| compound | system | theory | remark | log10 θeq of the intact molecule at 250 °C, neglecting reactions |
|---|---|---|---|---|
| amorphous SiO2 with 4.1×10¹⁴ OH/cm² | bis(ethylcyclopentadienyl)ruthenium adsorbed on a full inhibitor layer of phenol (bound by phenol + OH* → C6H5O* + H2O; 4.1 per nm²), less one molecule per cell,, 1.45 nm² cell, gas at 10 Pa | transition-state theory on rev-vdW-DF2//r2SCAN+rVV10 | not checked against measurements; one patch of a glass that a learned potential made; the slab has a lower form; with estimated vibrations | -7.8 |
| clean Cu(111) | tricarbonyl(1,3-cyclohexadiene)ruthenium adsorbed on a full inhibitor layer of acetic acid (bound by AcOH → C2H3O2* + ½ H2; 6.7 per nm²), 1.48 nm² cell, gas at 10 Pa | transition-state theory on r2SCAN+rVV10 | not checked against measurements; with estimated vibrations | -11.0 |